r2SCAN meta-GGA gives a Zn atom (bonded to 5 O; 2.48 Å from the defect) at interstitial H (charge +1; as a hydroxyl; nearest metals Zn at 2.5 Å, Ga at 2.6 Å, In at 2.6 Å, Zn at 2.9 Å and In at 3.1 Å) in amorphous InGaZnO4 generated with a cooling rate of 270 K/ps (remark: not checked against measurements; a learned potential made the glass; without the cell's charged background, about 0.2 eV higher per unit of positive charge; with the core hole its sign may differ) an initial-state contribution to the Zn 1s binding energy shift from the average over Zn atoms in the defect-free film of -0.11 eV and a Zn 1s BE shift (initial state only, same atom, defective minus pristine) of 0.03 eV.